With TASK, we obtain for a C₃≡Si• centre near the nitrided SiO2/4H-SiC interfaces on the polar faces (0.7 Å into the 4H-SiC from interface 1, the Si face, (0001), of 4H-SiC against nitrided SiO2) (remark: one site in one model; the same calculation in HSE06 failed its lab check) a (+1/0) charge transition level above the VBM of 4H-SiC of 1.16 eV and a (0/-1) charge transition level above the VBM of 4H-SiC of 2.61 eV.

With r²SCAN, we obtain for a near-interface oxygen vacancy at Al2O3/4H-SiC(0001) (depth 5.9 Å in a-Al2O3 from interface 1 with the Si face (0001) of 4H-SiC, site with 3 Al neighbours) (remark: one site in one model; a metastable level in HSE06; includes a wider rearrangement of the stack; not converged with the cell's size; a lower structure may be missing; the same calculation in HSE06 missed its lab check) a (+2/+1) charge transition level above the VBM of 4H-SiC of 1.60 eV.